Computed values

According to rev-vdW-DF2, the band of the skeletal bend at CH bonded to two C and Hf (the lower in wavenumber of 2 such; 4 modes per cell) at the reacting site after the step O-H* + HfCp2Me2 → O-Hf(C5H5)2Me* + CH4 on (101)-oriented alpha-cristobalite SiO2 with 4.9 Q3 Si-OH surface sites per nm² (1.6 nm² cell) (remark: not checked against measurements; the product may have lower forms) has an IR intensity per cell with the field normal to the surface of 0.8 km/mol.